Calculated properties

| formula | symmetry | case | method | remark | result |
|---|---|---|---|---|---|
| In2Ga3P2As3 | Imm2 | - | PBEsol | doubtful: the gap is so narrow that the bands may be inverted | electron effective mass 0.03 electron masses |
| InAlPAs | P3m1 | - | r2SCAN | - | elastic Debye temperature 341.9 K |
| Ba2SrTi3O9 | P4/mmm | - | MACE-MPA-0 (machine-learned potential) | - | formation energy -3.24 eV per atom |
| W2CoNi | Fm-3m | at 6 GPa | PBE | - | density of states within about 0.2 eV of the Fermi level 1.580 states/eV per atom |